## Hf(NH)Br3 on Hf/N-terminated HfN(100)
RPBE//rev-vdW-DF2 results
remark: the same calculation in rev-vdW-DF2 missed its lab check
formation energy (against Hf(s), HBr(g), NH3(g) and H2(g)): -7.39 eV

## AlBrI3 adsorbate on D0₂₃-type ZrAl3(110), Al termination
r²SCAN+rVV10//rev-vdW-DF2 results
remark: the same calculation in rev-vdW-DF2 missed its lab check; some starts fell apart, so it may be short-lived
formation energy (against Al(s), HBr(g), HI(g) and H2(g)): -6.26 eV